DFT results

Q: What does r²SCAN+rVV10 give for C8H6ClN3O2S4 in P-1?
A: The nearest neighbours (C–Cl) is 1.71 Å and the nearest neighbours (C–S) is 1.72 Å.

Task: estimate the r²SCAN result for Rh6Al5Si in Immm.
Answer: bulk modulus 219 GPa

Q: What does r²SCAN+rVV10 shifted to the HSE06 gap give for (HCl)2(Cl2) in Cm?
A: The refractive index at long wavelengths is 1.66, the electronic permittivity is 2.74, the refractive index at 589 nm is 1.68, the birefringence at long wavelengths is 0.345, the birefringence at 589 nm is 0.381 and the Abbe number is 33.

Task: estimate the r²SCAN result for Y3Cu2Ag3 in P-62m.
Answer: colour CIELAB (L*) 76, colour CIELAB (a*) 3, colour CIELAB (b*) 1 and colour CIELAB (C*) 3

Q: What does r²SCAN+rVV10 give for CaInSb in Cmcm?
A: The electrons per atom (filled shells, In 5s) is 1.1, the band centre from the Fermi level (filled shells, In 5s) is -6.54 eV, the electrons per atom (filled shells, In 5p) is 2.1, the electrons per atom (filled shells, Sb 5s) is 1.6, the band centre from the Fermi level (filled shells, Sb 5s) is -9.69 eV and the electrons per atom (filled shells, Sb 5p) is 4.3.

Q: What does r²SCAN+rVV10 give for C7H20Cl3CoN4O5 in Pc?
A: The field gradient Vzz (Co) is 7.98 ×10²¹ V/m², the field gradient's asymmetry (Co) is 0.08, the quadrupole coupling size (Co) is 81.1 MHz and the highest NQR line (Co) is 17.4 MHz.

Q: What does r²SCAN give for La3RuPd2 in P4/mmm?
A: The nearest neighbours (La–Ru) is 3.08 Å and the nearest neighbours (La–Pd) is 3.13 Å.

Q: What does r²SCAN give for MgNiPd4Ga2 in P4/mmm?
A: The quadrupole coupling size (Ni) is 14.4 MHz, the highest NQR line (Ni) is 7.18 MHz, the field gradient Vzz (Pd) is -5.57 ×10²¹ V/m², the field gradient's asymmetry (Pd) is 0.75, the quadrupole coupling size (Pd) is 88.9 MHz and the highest NQR line (Pd) is 24.5 MHz.